When HfTi2MoN4 in P3m1 is calculated with vdW-DF-cx, the computed bandgap energy is 0.00 eV.